First-principles data

Calculations on the gas-phase reaction IrF3 + H2 → IrHF2 + HF with r2SCAN-D4//PBE0-D3(BJ) (remark: not checked against measurements) yield a ΔrH(298 K) of -92.6 kJ/mol.

Calculations on the gas-phase ligand exchange Al(CH3)3 + BH3 → AlH(CH3)2 + BH2CH3 with PBE0-D3(BJ)//ωB97X-D3(BJ) (remark: not checked against measurements) yield a reaction enthalpy ΔHr (298 K) of -15.1 kJ/mol.

With r2SCAN-D4//PBE0-D3(BJ), we obtain for the gas-phase reaction Al(C2H5)2(CH3) → Al(C2H5)(CH2)(CH3) + CH3 (remark: not checked against measurements) a heat of reaction, ΔH, at 298 K of 309.0 kJ/mol.

Calculations on the gas-phase reaction P(OEt)3 → P(OH)(OEt)2 + C2H4 with r2SCAN-D4//PBE0-D3(BJ) (remark: not checked against measurements) yield a ΔrH(298 K) of 67.2 kJ/mol.

Calculations on the ligand-exchange pathway from ZrCl4 + BH3 to ZrHCl3 + BH2Cl in the gas phase with PBE0-D3(BJ)//ωB97X-D3(BJ) (remark: not checked against measurements) yield a reaction enthalpy ΔHr (298 K) of 98.3 kJ/mol.

With CCSD(T)//PBE0-D3(BJ), we obtain for the gas-phase reaction PdCp(allyl) + H2 → Pd(allyl)H + CpH (remark: not checked against measurements) a ΔrH(298 K) of 146.0 kJ/mol.

Calculations on the gas-phase reaction (CH3)2NNH2 → N(CH3)2 + NH2 with RPBE//PBE0-D3(BJ) (remark: not checked against measurements) yield a heat of reaction, ΔH, at 298 K of 216.8 kJ/mol.

Calculations on the gas-phase reaction RuH2(CO)4 + NH3 → RuH(NH2)(CO)4 + H2 with ωB97M(2)//PBE0-D3(BJ) (remark: not checked against measurements) yield a ΔrH(298 K) of 94.3 kJ/mol.